Simulation summary

* Janus SSeSn (P3m1): DFT-LDA mean atomic volume 23 Å³ per atom